PdCu4Zn (C2/m, no. 12) / DFT (r2SCAN) / C11 227 GPa / C12 137 GPa / C13 107 GPa / C22 200 GPa / C23 138 GPa / C33 242 GPa
SrPt4P6 (C2/c, no. 15) / DFT (r2SCAN) / C46 -2.3 GPa